Crystal & Symmetry & measured & Functional & Remark & Elastic-constant Debye temperature T_D [K] \\
\hline
WMoN2 & Pmc21 & - & PBEsol & - & 655.0 \\
Ga3PAs2 & P3m1 & - & PBEsol & - & 361.6 \\
Li2VNbO6 & R-3 & - & PBE & - & 743.8 \\
In4AlSb4As & Imm2 & - & PET-OMat-S (machine-learned potential) & - & 206.1 \\
α-PbO2-type TiO2 & - & TiO2 (rutile, P42/mnm): Debye temperature = 780.1 K (298 K, from elastic constants, Hill average of single-crystal elastic constants, ultrasonic pulse) & PBEsol & - & 693.8 \\
Rb2O6IBr & Cm & - & PBEsol & - & 236.6 \\
CdTe & P63/mmc & CdTe (sphalerite, F-43m): Debye temperature = 158 K (best fit to thermal property data) & PET-MAD-S 1.6 (machine-learned potential) & - & 90.72 \\
wurtzite GaAs & - & GaAs (F-43m): Debye temperature = 344 K (0 K) & r²SCAN & - & 346.5 \\
Cu2ClBr & Amm2 & - & GFN1-xTB (tight binding) & doubtful: it relaxed to a cell whose proportions differ from the given one's by over 8% & 168.4 \\
CrW3C2N2 & Fmm2 & - & PBEsol & - & 651.4 \\
CdHgS2 & Pmn21 & - & PBE & - & 187.2 \\
MgZnSe2 & P3m1 & - & PET-OMat-S+D3(BJ) (machine-learned potential) & - & 244.8 \\
gamma-Fe & - & Fe (phase not stated): Debye temperature = 470 K (low-temperature limit, approximate) & PET-OMat-S (machine-learned potential) & not the ground state & 499.1 \\
AgRu3 & Pm-3m & - & PBEsol & - & 434.4 \\
hcp In & P63/mmc & In (phase not stated): Debye temperature = 108 K (calorimetric, from low-temperature heat capacity) & PBE & - & 80.47 \\
β-SbO2 & C2/c & - & PBEsol & - & 434.3 \\